Simulation summary

InGaZnO₄ (amorphous, low density, 4.75 g/cm³), O atom (bonded to 3 In; 2.96 Å from the defect) at interstitial H (charge -1; as a hydroxyl; nearest metals Zn at 2.3 Å, In at 2.6 Å, In at 2.7 Å, In at 2.8 Å and Ga at 2.9 Å); LAK on r²SCAN geometries (remark: such values missed their lab check; a learned potential made the glass; metals trap two of the electrons, and in HSE06 such forms are almost never as stable as charge +1; includes a lasting rearrangement of the glass); NQCC C_Q for ¹⁷O: 4.67 MHz
vacancy-compensated Ga-doped Pca2₁ Hf₀.₅Zr₀.₅O₂, Ga on 6.25% of cation sites and vacancies on 1.56% of O sites, fully relaxed Hf₁₅Zr₁₅Ga₂O₆₃ supercell, one special quasi-random structure; DFT-LDA (remark: not checked against measurements); direction-averaged optical permittivity: 5.26
amorphous In-Ga-Zn-O (In:Ga:Zn = 2:1:2), Zn atom (bonded to 5 O; 3.73 Å from the defect) at an O vacancy holding one H (charge +1; as H on metal; the missing O was bonded to 2 In, 1 Ga and 1 Zn; nearest metals Zn at 1.9 Å, In at 2.2 Å, Ga at 2.4 Å, In at 2.6 Å and Zn at 3.1 Å); r²SCAN (remark: such values missed their lab check; a learned potential made the glass); ⁶⁷Zn C_Q: 13.3 MHz; electric-field-gradient (EFG) asymmetry η: 0.53
gas-phase dissociative electron attachment e⁻ + BMe2(OiPr) → BMe2⁻ + OiPr; B2GP-PLYP-D3(BJ)//ωB97X-D3(BJ) (remark: not checked against measurements); thermochemical threshold E_th(0 K): 5.93 eV
the reaction cyclo[CH2CHCHCHCH2CHCHCH]* + O* → cyclo[CCHCH2CHCHCHCH2CH]* + OH* on Rh(111); harmonic transition-state theory on optB88-vdW//rev-vdW-DF2 (remark: the same calculation in rev-vdW-DF2 missed its lab check on barriers); log₁₀(k_1/s⁻¹), forward step, per site with θ = 1 for each adsorbed reactant, T = 200 °C: -2.6; log₁₀(k_1/s⁻¹), forward step, per site with θ = 1 for each adsorbed reactant, T = 300 °C: 0.2; log₁₀(k_1/s⁻¹), forward step, per site with θ = 1 for each adsorbed reactant, T = 400 °C: 2.1; log10 of the site-normalized backward rate constant in s⁻¹ at unit coverages, 300 °C: 2.8
La_Hf substitutional defect in the TaC(001)/m-HfO₂(001)/TaC(001) heterostructure, 2.6 Å from the outermost electrode layer at interface 1, site with 1 C + 5 O nearest neighbours, areal density 7.5×10¹³ cm⁻²; GGA-PBEsol (remark: one site in one model; includes another atom's leaving its site; another form of the defect shifts it differently; only its sign was checked against measurements); change in the barrier to electrons at the gate electrode (positive when the effective work function goes up): 0.33 eV
cubic diamond (carbon), nitrogen–vacancy defect pair (N_C–V_C), charge -1, spin 1, about C3v symmetry, nucleus: N with 3 C at 1.47 Å, part of the defect, 2.74 Å from the atom with the most spin; HSE; ¹⁴N principal hyperfine coupling constant (smallest in magnitude): -2.52 MHz; intermediate-magnitude principal value of the ¹⁴N hyperfine tensor: -2.85 MHz; ¹⁴N HFC tensor principal value of greatest magnitude: -2.85 MHz; part of the ¹⁴N hyperfine constant a_iso due to core-electron spin polarization: -0.05 MHz
the gas-phase dissociation GeMe3(OMe) → GeMe2(OMe) + CH3; ωB97M-V//ωB97X-D3(BJ) (remark: not checked against measurements); 0 K bond dissociation energy: 3.41 eV
wurtzite AlN co-doped with Zn (16.7% of cation sites) and Zr (16.7% of cation sites), (0001) film, +1% epitaxial strain, one Al₃₂Zn₈Zr₈N₄₈ SQS supercell, single-domain state; r²SCAN+rVV10; clamped-ion piezoelectric stress constant e33: -0.56 C/m²; ion-relaxation contribution to e33: 2.93 C/m²; unrelaxed-ion elastic constant C33: 393 GPa
Si(100)-(2×1):H with H–Si–Si–H dimers, O atom (in C11H21O2; bonded to C, and to Si of the surface; accepting an H bond from O) of reacted 2,2,6,6-tetramethyl-3,5-heptanedione (enol) (turned into C11H21O2 (with H from the slab, on Si)), surface coverage 0.42 nm⁻²; r²SCAN+rVV10 (remark: other products may be lower); bond length d(O-C): 1.45 angstrom; interatomic distance of the O-Si bond (adsorbate to substrate): 1.66 angstrom; H···A hydrogen-bond length (accepted from O): 1.82 angstrom; height h above the top non-H atom of the adsorbate-free slab: 1.5 angstrom
a shorted capacitor of tetragonal (P4mm) BaTiO3 (001) between Pt(001) electrodes, 21 cation planes thick, ending in TiO2, fcc Pt strained to fit the film, abrupt single-domain model; LDA on r²SCAN+rVV10 geometries (remark: the same calculation in HSE06 missed its lab check; carriers spilled into the film in r2SCAN+rVV10, so barriers and fields reflect a pinned band edge, not the interface); conduction-band offset from the electrode Fermi level (P away from the interface): 0.24 eV; n-type Schottky barrier with polarisation pointing towards the interface: -0.26 eV; hole SBH at the interface on the tail side of the polarization vector: 1.53 eV; hole Schottky barrier height with polarization pointing toward the interface: 2.03 eV
SiF₂-Si bond cleavage on model Si(100) (edge of a Si10 cage, H caps, etchant: OH⁻, solvent: water), extra explicit waters: 3, etchant: 1 M, mechanism: associative; PBE0-D3(BJ)/SMD//B3LYP-D4 (remark: this method missed its lab check; no saddle was found, so a constrained structure stands in for it); free energy of TS1 (Si–O formation with H transfer) relative to the isolated reactants at 25 °C: 45.7 kJ mol⁻¹; free energy of the second transition state (Si–Si bond breaking) with respect to the isolated reactants at 25 °C: -25.9 kJ mol⁻¹
gaseous WO2I, name: iododioxotungsten; ωB97M-V without VV10//ωB97X-D3(BJ) (remark: not checked against measurements); isotropic static electronic polarizability: 11.6 Å^3
the reaction NH3* + F* → NH2* + HF* on Al-terminated Al3Ta(110); harmonic transition-state theory on RPBE//rev-vdW-DF2; log10 of the site-normalized backward rate constant in s⁻¹ at unit coverages, 300 °C: 8.7
scandium trialuminide in No. 221, cobalt at the scandium position, rich conditions defined by equilibrium with the elemental solids or by vacancy formation energies falling to zero, other intermetallic or compound phases disregarded; r²SCAN (remark: not checked against measurements); solution energy of Co under Al-rich conditions, relative to bulk Co: 0.63 eV; solution energy of Co under Sc-rich conditions, relative to bulk Co: 2.59 eV
CF₂ on an initially clean (110) surface of RuAl, molecular adsorption, coverage 1.00 nm⁻²; rev-vdW-DF2 (remark: the same calculation in r2SCAN+rVV10 missed its lab check; at best metastable, as a reacted form is lower in r2SCAN+rVV10); adsorption energy (negative if bound): -2.89 eV
polar orthorhombic (Pca21) HfO2 with Ce on 6.25% of the cation sites, stress-free, one quasi-random Hf30Ce2O64 cell; DFT-LDA; average clamped static dielectric constant: 22.4; static relative permittivity ε_r along the long axis a at constant strain: 20.0; constant-strain static dielectric constant, b-axis component: 24.5; ε_33^S (static, polar axis c): 22.6
Ga₂O₃ (amorphous), O atom (bonded to 3 Ga; 3.19 Å from the defect) at an O vacancy holding one H (charge -1; as H on metal; the missing O was bonded to 3 Ga; nearest metals Ga at 1.6 Å, Ga at 1.9 Å, Ga at 2.4 Å, Ga at 3.2 Å and Ga at 3.5 Å); r²SCAN (remark: not checked against measurements; a learned potential made the glass; metals trap two of the electrons, and in HSE06 such forms are almost never as stable as charge +1; without the cell's charged background, about 0.2 eV higher per unit of positive charge; with the core hole its sign may differ); initial-state O 1s core-level binding energy shift relative to the O average in the defect-free film: -0.33 eV; initial-state ΔBE(O 1s) vs. the same atom without the defect: 0.04 eV
Al(100) slab, initially bare, with Cl surface coverage of 9.4 atoms per square nanometre, surface unit cell of 1.27 nm²; r²SCAN+rVV10 (remark: a rebuilt layer, which a real surface needn't reach; this method missed its lab check on level shifts); φ: 5.57 eV; work function change relative to the unmodified surface: 1.15 eV
hydrogenated amorphous silicon carbonitride (SiCN:H) with 39% H (modelled as Si36N22C28H54), one CO2 molecule; PBE0-D3(BJ) on r²SCAN+rVV10 geometries (remark: not checked against measurements; the glass is a bond-switching model; for the intact gas, which may also react with the glass); energy of solution at the energetically preferred site (w.r.t. the free gas, negative means bound, median of 5 model cells): -0.41 eV
gaseous ScH3⁺, doublet, rearranged, cation of: scandium trihydride; ωB97X-D3(BJ); net atomic charge of scandium in the Hirshfeld scheme: 1.02 e; least positive Hirshfeld charge at a single H center: -0.18 e; maximum Hirshfeld partial charge among the H atoms: 0.08 e; Sc Hirshfeld spin population: 0.95; lowest Hirshfeld atomic spin density among the H atoms: -0.01; max. Hirshfeld spin on any one H atom: 0.03
amorphous phase of Si₄O₅N₂, reaction Si-O + HF → Si-F + H-O of one molecule with one Si-O bond, for one representative 1.59 Å Si–O bond, attacked Si coordinated by 4 O, leaving O by 2 Si, Si–O–Si angle 128°; PBE0-D3(BJ) on r²SCAN+rVV10 geometries (remark: not checked against measurements; a learned potential made the glass); energy of the pre-reaction complex relative to the gas-phase molecule and the bare glass: -0.30 eV
180° DW on (314̄0) in wurtzite-type LiI, IDB*-type boundary kinked every 3½ cells, advancing by displacement of its kinks; r²SCAN (remark: not checked against measurements); domain wall energy: 25.8 mJ/m²; energy barrier for domain-wall motion by one step, per unit area: 14.1 mJ/m²; ΔP (across the wall): 43.9 μC/cm2
monoclinic HfO2 in P21/c, Au on Hf's site, net spin 0 μB at charge +1 and 1 μB at charge 0, in a metastable form at charge 0; r²SCAN (remark: one charge is never the lowest (negative U); such values missed their lab check); structural relaxation energy of the q = +1 state from the atomic positions of the q = 0 state: 1.04 eV; Huang–Rhys factor for lattice relaxation after the charge-state change 0 → +1, evaluated in charge state +1: 21; effective harmonic phonon energy of the q = +1 potential energy curve in the +1/0 configuration coordinate diagram: 42 meV; structural relaxation energy of the q = 0 state from the atomic positions of the q = +1 state: 1.15 eV; Huang–Rhys factor for lattice relaxation after the charge-state change +1 → 0, evaluated in charge state 0: 27; effective harmonic phonon energy of the q = 0 potential energy curve in the +1/0 configuration coordinate diagram: 37 meV
hydroxylated m-ZrO₂(1̄11) slab carrying 4.5 bridging OH per nm², reaction [C4H9S]* + Hf(NMe2)4 → NMe2* + [C4H9S]Hf(NMe2)3 (Hf(NMe2)4 = tetrakis(dimethylamido)hafnium) at a full inhibitor layer of butanethiol (bound by BuSH + OH* → C4H9S* + H2O; 3.0 per nm²), less one molecule per cell,, 1.33 nm² surface unit cell; ωB97M-V//r²SCAN+rVV10 (remark: not checked against measurements); reaction energy including product desorption, relative to the separated reactants: 0.82 eV
*CH₃C(CH₂)(O)C(CH)CH₂ → *CH₃C(CH)(O)C(CH)CH₂ + *H over Ru(101̄1); rev-vdW-DF2 (remark: not checked against measurements); ΔE of reaction with adsorbates at infinite separation: 0.00 eV
gamma-VH2 in Fm-3m; RPBE//rev-vdW-DF2 (remark: not checked against measurements); ΔE_f: -0.12 eV/atom
O₂-for-S substitution in a suspended 2H-MoS₂ monolayer; rev-vdW-DF2; thermodynamically stable charge state with the Fermi level at mid-gap: 0.00 e
vacancy-compensated Mg-doped Pca2₁ HfO₂, Mg on 3.12% of cation sites and vacancies on 1.56% of O sites, (001)-oriented film, ε = +2% (biaxial), one Hf₃₁MgO₆₃ special quasirandom structure, monodomain, x1 along the long cell axis, x3 along P referenced to fluorite; GGA-PBEsol (remark: not checked against measurements); e33: -1.87 C/m²; e31: -2.76 C/m²; e32: -1.74 C/m²; e15: -0.55 C/m²; e24: 0.45 C/m²
molybdenum in No. 229, substitutional tin; RPBE (remark: the same calculation in PBEsol missed its lab check); relaxation volume: 4.3 Å^3; slope of the defect formation energy versus biaxial strain in the (110) plane (tensile positive): -75 meV/%; slope of defect formation energy vs. axial tensile strain, uniaxial stress in the [100] direction: -33 meV/%
amorphous In-Ga-Zn-O (In:Ga:Zn = 5:1:3), O atom (bonded to 3 In at 2.06 to 2.10 Å), sample 4, generated by quenching, no defect introduced; r²SCAN (remark: such values missed their lab check; a learned potential made the glass); NQCC C_Q for ¹⁷O: 4.86 MHz; electric-field-gradient (EFG) asymmetry η: 0.48
Cl loss from adsorbed SiCl₃N(C(CH₃)(NCH(CH₃)₂))(CH(CH₃)₂) to give SiCl₂N(C(CH₃)(NCH(CH₃)₂))(CH(CH₃)₂)* and Cl* on the Si termination of NiSi₂(111); RPBE//rev-vdW-DF2 (remark: not checked against measurements; a lower, chelated state may have been missed); ΔE of reaction with adsorbates at infinite separation: -0.46 eV